amorphous HfO2 with 6.7 F per nm², reaction F* + Hf(NMe2)4 → NMe2* + HfF(NMe2)3 (Hf(NMe2)4 = tetrakis(dimethylamido)hafnium), 1.19 nm² cell by optB88-vdW//r2SCAN+rVV10 (remark: not checked against measurements; one patch of a glass that a learned potential made; the slab has a lower form) -> energy change of reaction from isolated reactants to adsorbed products -2.35 eV, overall reaction energy, separated reactants to separated products -0.25 eV, energy of desorption of the volatile product 2.10 eV
a-Ta2O5 (4.7 OH/nm²) bearing O-Ru(EtCp)* formed by O-H* + Ru(EtCp)(dmpd) → O-Ru(EtCp)* + Hdmpd, H2 adsorbed, supercell area 1.27 nm², p_gas = 10 Pa by transition-state theory on optB88-vdW//r2SCAN+rVV10 (remark: not checked against measurements; a bond of the adsorbed molecule is much longer than in the gas; one patch of a glass that a learned potential made; the precursor's own reaction is doubtful; the slab has a lower form) -> log10 of the equilibrium fractional coverage of the molecular (non-dissociated) precursor state at 250 °C, ignoring its reactions -7.5
hydroxylated hexagonal La2O3(0001), with 10.0 OH per nm², reaction [C6H6N]* + HfCl4 → Cl* + [C6H6N]HfCl3 at a full inhibitor layer of aniline (bound by aniline + OH* → C6H6N* + H2O; 3.3 per nm²), 1.20 nm² cell, gas at 10 Pa by transition-state theory on ωB97M-V//r2SCAN+rVV10 (remark: not checked against measurements; from a constrained structure, not a true saddle; in the adsorbed product the ligand only bridges to the surface; other bonds change too; the constraint may raise the top; the products lie above the transition state; the slab has a lower form; the surface has many forms, and lower ones may exist; with estimated vibrations) -> log kb (base 10, backward reaction, s⁻¹) at 250 °C 6.7
amorphous SiO2 with 4.1 OH per nm², MoCl5 adsorbed on a full inhibitor layer of phenol (bound by phenol + OH* → C6H5O* + H2O; 4.1 per nm²), less one molecule per cell,, 1.45 nm² cell, gas at 10 Pa by transition-state theory on r2SCAN+rVV10 (remark: not checked against measurements; one patch of a glass that a learned potential made; the slab has a lower form; with estimated vibrations) -> log10 of the equilibrium fractional coverage of the molecular (non-dissociated) precursor state at 400 °C, ignoring its reactions -8.1
bare W(110), reaction MoO2(acac)2 → C10H13MoO6* + H* (by C-H scission; MoO2(acac)2 = bis(acetylacetonato)dioxomolybdenum) at a full inhibitor layer of acetic acid (bound by AcOH → C2H3O2* + ½ H2; 7.4 per nm²), 1.48 nm² cell, gas at 10 Pa by transition-state theory on optB88-vdW//r2SCAN+rVV10 (remark: not checked against measurements; from a constrained structure, not a true saddle; the inhibitors move aside, over an unknown barrier; with estimated vibrations) -> activation energy for reaction out of the adsorbed state from the Arrhenius equation at 250 °C 3.86 eV, common logarithm of the forward reaction rate coefficient (per second, from the adsorbed state) at 250 °C -28.4, decadic logarithm of the reaction probability per incident molecule at 250 °C -38.3
TiN(100) (clean surface), reaction Ru(EtCp)2 → C14H17Ru* + H* (by C-H scission, on the surface's metal atoms; Ru(EtCp)2 = bis(ethylcyclopentadienyl)ruthenium) at a full inhibitor layer of 1-octanethiol (bound by OctSH → C8H17S* + ½ H2; 5.6 per nm²), less one molecule per cell,, supercell area 1.78 nm², p_gas = 10 Pa by transition-state theory on rev-vdW-DF2//r2SCAN+rVV10 (remark: not checked against measurements; from a constrained structure, not a true saddle; the reference layer relaxed to a lower form; with estimated vibrations) -> activation energy for reaction out of the adsorbed state from the Arrhenius equation at 250 °C 3.11 eV, common logarithm of the forward reaction rate coefficient (per second, from the adsorbed state) at 250 °C -16.5, decadic logarithm of the reaction probability per incident molecule at 250 °C -30.8
(0001)-oriented 4H-SiC whose topmost Si atoms each carry one chemisorbed H, MoF6 adsorbed, lateral cell area: 0.98 nm² by r2SCAN+rVV10 (remark: an electron probably moves on adsorption; on the hexagonally stacked one of this polytype's two terraces) -> change in surface dipole moment per simulation cell upon adsorption (positive when its positive end faces outward) -0.07 e Å, zero-point energy (ZPE) contribution to the adsorption energy 0.00 eV, adsorption entropy ΔS_ads at 250 °C and 1 bar, harmonic approximation -136 J/(mol K)
amorphous Al2O3 with 7.2×10¹⁴ OH/cm², H2O adsorbed on a full inhibitor layer of acetylacetone (enol) (bound by Hacac + OH* → C5H7O2* + H2O; 3.6 per nm²), lateral cell area: 1.11 nm² by transition-state theory on optB88-vdW//r2SCAN+rVV10 (remark: r2SCAN+rVV10 missed its lab check on layers' densities and losses; one patch of a glass that a learned potential made; the slab has a lower form) -> kB T² d ln k_des/dT for molecular desorption at 250 °C 0.78 eV, log10 of the molecular desorption rate constant in s⁻¹ at 150 °C 6.9, log10 of the molecular desorption rate constant in s⁻¹ at 250 °C 8.7, log10 of the molecular desorption rate constant in s⁻¹ at 350 °C 9.9, log10 of the molecular desorption rate constant in s⁻¹ at 450 °C 10.7